Fe8Si (I4/mmm), (110) surface, 10.3 Å film
functional: rMS-RPBEl
vacuum work function: 4.68 eV